## Sc2GaTe [Cmcm, no. 63]
PBEsol results
density of states within about 0.2 eV of the Fermi energy: 0.690 states/eV per atom